1. ordered ZrSe₁.₅Te₀.₅ (space group #9), 2D sheet, 1-layer-thick film: HISS+SOC ionization energy 5.75 eV
2. TiCl₂ (space group #160), 2D sheet, 1-layer-thick film: rVV10 ionization energy 4.46 eV
3. Bi2STeI2, sheet: DFT-r2SCAN (remark: doubtful) ionization energy 6.40 eV
4. NbSeSI2 (space group P-1), sheet, 1 layer: optB88-vdW ionization energy 5.43 eV
5. 2H delafossite YCuO₂, (11-20) surface, 8.8 Å slab: vdW-DF3-opt1 ionization energy 3.99 eV
6. KNa₂CrO₄ (space group #121), (100) surface, 14.4 Å slab: DFT-r2SCAN ionization energy 3.90 eV
7. ZrTiSnS6 (space group R3), sheet, 1 layer: HSE06+D3(BJ) ionization energy 7.17 eV
8. Cs4CrTe4 (space group I-42m), (110) surface, 10.6 Å film: DFT-HSE06 (remark: doubtful: the step to a band edge, which was taken from another method's bands, may not hold here) ionization energy 4.11 eV
9. LaScO₃ (space group #11), (001) surface, 12.8 Å slab: r2SCAN+rVV10 ionization energy 5.53 eV
10. TlSe-type In₀.₅Ga₀.₅Te, (100) surface, 12.4 Å slab: TM ionization energy 5.04 eV
11. Bi₅SbS₃Te₆, substitutional selenium on the tellurium site (site 2 of 6) in a sheet, 1 of 12 replaced: MS0 (remark: doubtful) ionization energy 5.21 eV
12. CaCdI₄ (space group #12), 2D sheet, 2 ML: r2SCAN+D3(BJ) ionization energy 6.87 eV
13. Tl₂HgGeTe₄ (space group #121), (100) surface, 12.5 Å slab: DFT-r2SCAN ionization energy 5.36 eV
14. SiO2 (space group P21/c), (001) surface, 12.3 Å film: optB86b-vdW ionization energy 8.43 eV; vs expt.: SiO2 (amorphous): ionisation energy = 9.4 eV
15. RbK₃Na₂As₂ (space group #156), (11-20) surface, 5.3 Å slab: HLE16 ionization energy 2.34 eV
16. SrB₂C₂ (space group #127), (100) surface, 5.4 Å slab: HSEsol+SOC ionization energy 4.65 eV
17. GaAlNAs (space group P2221), (110) surface, 3.6 Å film: DFT-PBEsol ionization energy 5.57 eV
18. MgBeSe₂ (space group #156), (11-20) surface, 5.8 Å slab: DFT-r2SCAN ionization energy 6.08 eV
19. Al2S3 (space group C2/m), (100) surface, 7.4 Å film: DFT-PBEsol ionization energy 6.17 eV
20. MgPbBr₄ (space group #10), 2D sheet, 1-layer-thick film: HISS ionization energy 7.56 eV
21. HfTeSe4, S substituting for Se (next to 2 Hf and 1 Te) in a sheet, 1 in 24: HISS ionization energy 6.19 eV
22. CdI₂, substitutional bromine on the iodine site in a sheet, 1 of 24 replaced: DFT (LDA) ionization energy 6.39 eV
23. SnBr₂ (space group #176), (0001) surface, 8.8 Å slab: DFT-PBEsol ionization energy 6.32 eV
24. La₃CuO₆ (space group #10), (110) surface, 6.3 Å slab: EV93 ionization energy 4.55 eV
25. As₂OS₂ (space group #1), 2D sheet, 2 ML: PBEsol+D3(BJ) ionization energy 5.58 eV
26. ordered In₀.₆Al₀.₄Sb (space group #119), (100) surface, 9.0 Å slab: DFT-r2SCAN ionization energy 4.85 eV
27. Hf₃S₂SeTe₃ (space group #146), 2D sheet, 2 ML: DFT-r2SCAN ionization energy 4.85 eV
28. LaAuSTe (space group #166), 2D sheet, 1-layer-thick film: HSE12s ionization energy 5.31 eV
29. BaH₄O₂Br₂ (space group #15), (001) surface, 3.8 Å slab: r2SCAN-L ionization energy 6.33 eV
30. RbCl2F (space group P4/mmm), (110) surface, 14.0 Å film: DFT-HSE06 ionization energy 7.26 eV
31. CeH2P2O6 (space group P-3m1), sheet, 1 layer: HSE06+D3 ionization energy 7.81 eV
32. MnS₆F₂ (space group #12), 2D sheet, 1-layer-thick film: DFT (LDA) (remark: not the ground state) ionization energy 4.61 eV